{"compound": "rhombohedral perovskite caesium germanium chloride", "method": "HSE06", "computed least direct gap [eV]": 2.43}